We ran hybrid DFT (HSE06) on Pb2SnSeTe2 [P-3m1] and found that its theoretical band gap is 0.72 eV.
We ran PBE+D3(BJ) on a nanosheet of 3R-molybdenum disulphide [R3m] (4L) and found that its theoretical band gap is 0.89 eV.